Crystal & Space group & System & Theory & Remark & Result \\
\hline
gaseous SiH3Et & - & name: ethylsilane & ωB97X-D3(BJ) & - & Si-H distance (center to ligand) 1.486 Å; Si-C distance (center to ligand) 1.876 Å; smallest C-Si-H angle 110 degrees; largest C-Si-H angle 111 degrees; smallest H-Si-H angle 108 degrees; largest H-Si-H angle 109 degrees \\
decomposition of surface-bound CH2CNHCH to surface-bound CH2CNHC and hydrogen adatom on Co(0001) & - & - & optB88-vdW//rev-vdW-DF2 & not checked against measurements & reaction energy (each species adsorbed separately) 0.02 eV \\
isolated O⁰–Mn⁰ atom pair & - & lowest potential curve found, separated-atom asymptote set to zero & scalar-relativistic LDA & not checked against measurements & interaction energy (0.4 Å apart) 825.9 eV; interaction energy (0.45 Å apart) 591.1 eV; interaction energy (0.5 Å apart) 418.0 eV; interaction energy (0.6 Å apart) 210.6 eV; interaction energy (0.7 Å apart) 109.8 eV; interaction energy (0.8 Å apart) 58.99 eV \\
interstitial H in amorphous In-Ga-Zn oxide (In:Ga:Zn = 1:3:2) & - & 168-atom sample no. 4, Fermi level at the conduction band minimum, against ½H2 & HISS & a learned potential made the glass; the activation energy is too high, to judge by measurements; the highest saddle's energy is only estimated & lowest formation energy plus long-range migration barrier (charge +1) 0.92 eV \\
wurtzite gallium(III) nitride & - & nearest-neighbor Si(Ga)–V(Ga) pair, charge 0, spin 1, about C1 symmetry, nucleus: Ga with 4 N at 1.93 to 1.95 Å, 3.89 Å from the atom with the most spin & r2SCAN on HSE06 geometries & the ground state is unsure & quadrupole coupling eQVzz/h of ⁶⁹Ga 8.89 MHz; net spin on the atom (in its Voronoi cell) -0.003 electrons \\
amorphous 1:1:4 indium-gallium-zinc oxide & - & In atom (neighbours O at 2.08, 2.13, 2.15, 2.17 and 2.32 Å; nearest metal Ga at 3.02 Å; 3.09 Å from the defect) at an O vacancy (charge +1; the missing O was bonded to 2 In and 2 Zn; nearest metals In at 1.7 Å, Zn at 2.0 Å, Zn at 2.3 Å, Ga at 3.0 Å and In at 3.1 Å) & LAK on r2SCAN geometries & not checked against measurements; a learned potential made the glass; the isotropic part lacks core polarization; this form is never the stable one in HSE06 & isotropic ¹¹⁵In hyperfine coupling 34.6 MHz; principal ¹¹⁵In hyperfine value (smallest in size) 33.3 MHz; principal ¹¹⁵In hyperfine value (middle in size) 35.2 MHz; principal ¹¹⁵In hyperfine value (largest in size) 35.2 MHz \\
ZrN (zirconium mononitride) & #225 & Ru(Zr) & DFT-r2SCAN & not checked against measurements & solution energy (against bulk Ru and bulk Zr) 4.79 eV \\
Ru(0001)-(2×2)-O surface (0.25 ML, hcp sites) & - & reaction NH3 → NH2* + H* (dissociative adsorption), slab model with a 1.01 nm² lateral cell & r2SCAN+rVV10 & this method missed its lab check on barriers & activation barrier (from the adsorbed state) 1.54 eV; transition-state energy (relative to the separated reactants) -0.11 eV; reverse barrier 0.36 eV \\
a regular O atom near the interface of amorphous HfO2 on amorphous In2O3 & - & 5.5 Å into the amorphous HfO2 from interface 2, total charge +1, reaction: O-H → H on another O, sought towards the channel's middle & HSE06 + transition-state theory with a kT/h prefactor & one path at one site in one model; the reactants have a lower arrangement; not checked against measurements & log10 of the zero-point-corrected forward rate per second (at 125 °C) 10.7; log10 of the zero-point-corrected forward rate per second (at 400 °C) 11.8 \\
amorphous InGaZnO4 of low density (4.75 g/cm³) & - & O atom (neighbours Ga at 1.91 Å (which has 4 O), In at 2.05 Å (5 O), In at 2.25 Å (5 O), In at 2.65 Å (6 O)), defect-free, quenched sample 2, 1 eV broadening, energy scale calibrated to ZnO's measured peak & LAK with a full core hole on r2SCAN geometries & such values missed their lab check; a learned potential made the glass & onset of the O K-edge absorption (where the cross-section reaches 0.25 Mb) 531.62 eV; centroid of the O K-edge absorption (over 528 to 548 eV) 538.14 eV; peak energy of the O K-edge absorption (1st of 2 peaks) 533.7 eV; peak energy of the O K-edge absorption (2nd of 2 peaks) 538.3 eV \\
clean Rh(111) surface & - & C atom (bonded to O and S) of intact adsorbed COS, at a coverage of 1.01/nm² & PBEsol ΔSCF on r2SCAN+rVV10 geometries & not checked against measurements; at best metastable, as a reacted form is lower & core-level C 1s binding-energy shift (relative to C bonded to O and S in gaseous COS, after adding the adsorbate-free surface's work function) -3.36 eV \\
Σ9 CSL boundary in fcc Ir (asymmetric tilt, (11 11 -1)/(-1-11) planes, [1-10] axis) & - & - & LAK + Landauer transport & the same calculation in r2SCAN missed its lab check & specific resistance 0.627 fΩ m²; mean electron reflection probability (incident from the (11 11 -1) grain) 56.0 %; mean electron reflection probability (incident from the (-1-11) grain) 53.1 %; Landauer conductance per area 0.8698 ×10¹⁵ S/m² \\
short-circuited CoSi2(111)/wz-GaN(0001)/CoSi2(111) heterostructure with each electrode terminated by its Si plane & - & 8 cation planes thick, fluorite-type CoSi2 strained to fit the film, abrupt single-domain model, at the interface that the polarization points away from & r2SCAN+rVV10 & not checked against measurements; an electrode reconstructed & distance from the film's outermost cations to the electrode's first plane 2.42 Å; buckling of the electrode's first plane 0.01 Å; Bader charge of the nearer half of the electrode 6.36 e/nm²; mean Bader charge of the film's outermost N -1.73 e; greatest height of the film's N beyond its outermost cations 0.70 Å \\
clean W(110) surface & - & C atom (in C8H10O2Ru; bonded to O and Ru, and to 3 W of the surface; C-O 1.38 Å, C-Ru 2.10 Å, C-surface W 2.05 to 2.33 Å) of reacted tricarbonyl(2,3-dimethylbutadiene)ruthenium (split into C8H10O2Ru (on W) and CO (on W)), at a coverage of 0.88/nm² & r2SCAN ΔSCF on r2SCAN+rVV10 geometries & its lab check passed, but had no case like this; other products may be lower & core-level C 1s binding energy (from the Fermi level, calibrated to one measured line) 284.37 eV \\
acid dissociation [WO(OH)2(H2O)3]⁺ ⇌ [WO(OH)3(H2O)2] + H⁺ in water & - & - & r2SCAN-D4/SMD//B3LYP-D4 with no outer waters and a literature proton hydration energy & the same calculation in ωB97M-V/SMD missed its lab check; the method's mean absolute error on like measurements is 4.0 log units & pKa at 25 °C -0.8 \\
diamond cubic silicon & #227 & nearest-neighbor As(Si)–C(i) pair, charge 0, spin 1/2, about Cs symmetry, nucleus: Si with 3 Si at 2.31 to 2.37 Å and 1 As at 2.34 Å, 3.36 Å from the atom with the most spin, mean of 2 alike & PBEsol on HSE06 geometries & sensitive to the k-mesh; the isotropic part lacks core polarization & isotropic ²⁹Si hyperfine coupling a -34.0 MHz; axial ²⁹Si hyperfine coupling b (A∥ = a + 2b) -3.54 MHz \\
the reaction NH3* + Cl* → NH2* + HCl* on Si-terminated TiSi(210) (axes b < c < a) & - & - & harmonic transition-state theory on r2SCAN+rVV10//rev-vdW-DF2 & the same calculation in rev-vdW-DF2 missed its lab check on barriers; a lower minimum lies just before the saddle & log10 of the forward rate constant in s⁻¹ (200 °C, per site at unit coverages) -4.9; log10 of the forward rate constant in s⁻¹ (300 °C, per site at unit coverages) -1.7; log10 of the forward rate constant in s⁻¹ (400 °C, per site at unit coverages) 0.5 \\
CH3NHC* -> CH2NHC* + H* on δ-Ni2Si(100) with Ni termination, in the b < a < c setting & - & - & harmonic transition-state theory on rev-vdW-DF2 & this method missed its lab check on barriers & log10 of the forward rate constant in s⁻¹ (200 °C) 3.4; log10 of the forward rate constant in s⁻¹ (300 °C) 5.0; log10 of the forward rate constant in s⁻¹ (400 °C) 6.2; log10 of the backward rate constant in s⁻¹ (300 °C, per site at unit coverages) 9.7 \\
Hf(cyclo[CCHCHCHCH]) adsorbed on Si-terminated HfSi(210) (axes b < c < a) & - & - & r2SCAN+rVV10//rev-vdW-DF2 & the same calculation in rev-vdW-DF2 missed its lab check & formation energy (against Hf(s), CH4(g) and H2(g)) 5.64 eV \\
(10-14)-oriented NiCl2 surface & - & reaction Ni(en)* + 2 Cl* → Ni vacancy + NiCl2(en)(g) (en = ethylenediamine) at a top Ni atom (originally bonded to 5 Cl), periodic surface cell, 1.44 nm² in area & ωB97M-V//r2SCAN+rVV10 & not checked against measurements & desorption energy of the etch product 3.35 eV \\
amorphous Si3N4 film surface with NH2 and NH site densities of 4.3 and 4.3 nm⁻², respectively & - & HfI4 adsorbed on a full inhibitor layer of acetylacetone (enol) (bound by Hacac + NH2* → C5H7O2* + NH3; 3.4 per nm²), 1.16 nm² of surface per supercell & r2SCAN+rVV10 & one patch of a glass that a learned potential made; the slab has a lower form & shortest distance from the molecule's Hf to an inhibitor's O 2.09 Å; height of the precursor's Hf above the undisturbed layer's top heavy atom 2.1 Å; net Bader charge of the adsorbed molecule -0.05 e \\
a-Al2O3 slab with 7.2 surface OH per nm² & - & reaction W(CO)6 → W(CO)5* + CO, 1.11 nm² of surface per supercell & r2SCAN+rVV10 & one patch of a glass that a learned potential made; other bonds change too; the slab has a lower form & Bader charge of the reacting O atom at the transition state -1.40 e; Bader charge of the reacting W atom at the transition state 1.68 e; Bader charge of the reacting C atom at the transition state 1.06 e \\
zircon-type hafnium orthosilicate & - & V(Si), spin magnetic moments of 1 and 0 μB in charge states -3 and -4, respectively, metastable in charge state -4 & HISS & one charge is never the lowest (negative U); this method missed its lab check & transition level above valence band (-3/-4) 3.80 eV; transition level below conduction band (-3/-4) 4.41 eV \\
loss of O⁻ from gaseous InO2⁻ to give InO & - & - & ωB97M-V//ωB97X-D3(BJ) & not checked against measurements & dissociation energy at 0 K 4.31 eV \\
SiMe3(NH2) adsorbed on α-cristobalite SiO2(101) with 4.9 single silanols per nm² & - & coverage 0.61 × 10¹⁴ cm⁻², molecular state & r2SCAN+rVV10 & - & net Bader charge on the adsorbate 0.10 e; vacuum level shift on adsorption -0.38 eV \\
amorphous In-Ga-Zn oxide (In:Ga:Zn = 3:1:1) & - & O atom (bonded to 2 In and 2 Zn; 2.84 Å from the defect) at an O vacancy (charge 0; the missing O was bonded to 1 In and 2 Ga; nearest metals Ga at 1.6 Å, In at 1.7 Å, Ga at 2.4 Å, Zn at 2.6 Å and In at 3.4 Å) & DFT-r2SCAN & such values missed their lab check; a learned potential made the glass & quadrupole coupling C_Q of ¹⁷O 2.84 MHz; field-gradient asymmetry η 0.82 \\
4H-silicon carbide & - & Cl(C), polytype: 4H, site: C (hexagonal), charge: +3 e & DFT-r2SCAN & - & distance from Cl to Si (the 3 nearest Si) 2.28 Å; stretching force constant between Cl and Si (the 3 nearest Si) 2.5 eV/Å²; distance from Cl to Si (the 4th nearest Si) 2.31 Å; stretching force constant between Cl and Si (the 4th nearest Si) 2.2 eV/Å² \\
gas-phase reaction Si(OMe)3(Me-amd) → Si(OMe)3 + Me-amd & - & Me-amd: N,N'-dimethylacetamidinato & PBE0-D3(BJ) & not checked against measurements & bond dissociation enthalpy at 298 K 408.6 kJ/mol; reaction entropy at 298 K and 1 bar 209 J/(mol K) \\
aqueous conversion of [Zn(CN)(H2O)5]⁺ (octahedral, singlet, ligand bound by 1 C) to [Zn(CN)(H2O)4]⁺ (trigonal bipyramidal, singlet, ligand bound by 1 C) & - & balanced by liquid water; ligand, in any protonation state: cyanide & ωB97M-V/SMD//B3LYP-D4 with 12 explicit outer waters and a learned potential's vibrations & not checked against measurements; unsure by about 10 kJ/mol & standard Gibbs energy change at 25 °C 2.0 kJ/mol \\
Ba3Li4Sb4 & #71 & relaxed using the r2SCAN functional, a the shortest axis and c the longest & PBEsol + Boltzmann transport with a constant relaxation time & the same calculation in r2SCAN missed its lab check on Hall coefficients for a constant mean free path; without dispersion, so weakly bound layers or chains may lie too far apart; it has a gap, or nearly one, in some functional, so may be no metal; a component's sign depends on the scattering that is assumed; so anisotropic that a polycrystal's value can lie far from the mean & ordinary weak-field Hall coefficient at 295 K (negative if electron-like) (field along a) 49.2 ×10⁻¹⁰ m³/C; ordinary weak-field Hall coefficient at 295 K (negative if electron-like) (field along b) 221 ×10⁻¹⁰ m³/C; ordinary weak-field Hall coefficient at 295 K (negative if electron-like) (field along c) 30.1 ×10⁻¹⁰ m³/C; ordinary weak-field Hall coefficient at 295 K (negative if electron-like) (averaged over directions) 100 ×10⁻¹⁰ m³/C \\
the gas-phase dissociative ionization e⁻ + tBuSH → (CH3)2CSH + CH3⁺ + 2 e⁻ & - & parent molecule: tert-butanethiol & r2SCAN-D4//ωB97X-D3(BJ) & not checked against measurements & thermochemical threshold energy at 0 K 13.22 eV \\
ordered Sc0.125Al0.875N & #8 & Ta(i), ordered alloy & r2SCAN with HSE06 band edges & a lower state may be missing; spin-orbit coupling matters here, and is left out; less sure for a partly filled d or f shell; an unsure finite-size correction; the host's gap may be too narrow & transition level above valence band (+5/+4) 1.45 eV; transition level below conduction band (+5/+4) 3.90 eV; transition level above valence band (+4/+3) 1.88 eV; transition level below conduction band (+4/+3) 3.47 eV; transition level above valence band (+3/+2) 2.84 eV; transition level below conduction band (+3/+2) 2.51 eV \\